Formula & Symmetry & System & Functional & Remark & Highest zone-center phonon [cm⁻¹] \\
\hline
monoclinic scandium aluminate (ScAlO3) & No. 11 & +3% biaxial strain in the (100) plane, other dimensions held & r2SCAN & without LO-TO splitting & 764 \\
rhombohedral lithium silver lead bromide (LiAgPb2Br6) & No. 146 & on the lattice of LiAgPb2Cl6 & PBEsol & without LO-TO splitting & 328 \\